[rev-vdW-DF2] CsKRb2Li4Te4 [I4mm]: excess enthalpy over a mechanical mixture of P4mm CsRbLi2Te2 and P4mm KRbLi2Te2 = 1.959 meV/atom